{"compound": "amorphous InGaZnO₄ cooled from the melt at 270 K/ps", "system": "In atom (neighbours O at 2.02, 2.09, 2.11, 2.17 and 2.22 Å; nearest metal Zn at 3.04 Å; 4.54 Å from the defect) at interstitial H (charge 0; as H on metal; nearest metals Zn at 1.7 Å, Zn at 1.9 Å, In at 2.7 Å, Ga at 2.9 Å and Ga at 3.1 Å)", "method": "LAK on r²SCAN geometries", "remark": "a learned potential made the glass; the structure isn't a minimum in HSE06; this form is never the stable one in HSE06", "atomic s spin population ρs in the PAW sphere [electrons]": -0.001, "p contribution to the atom's net spin in its projector augmented-wave (PAW) sphere [electrons]": 0.000, "nd↑ − nd↓ in the atom's PAW sphere [electrons]": 0.001}